First-principles data

Compound & Case & Functional & Remark & Binding energy (positive if bound) relative to 2 separate atoms of interstitial H 5.3 Å into the amorphous Al2O3 (Fermi level at the CBM of β-Ga2O3) [eV] \\
\hline
V_O + 2H defect close to the β-Ga$_2$O$_3$($\bar{2}$01)/amorphous Al$_2$O$_3$ interface & a-Al$_2$O$_3$ side of interface 1, d = 3.1 Å & DFT (r2SCAN) & one site in one model; a lower structure may be missing; its depth differs with its charge; not checked against measurements & 0.14 \\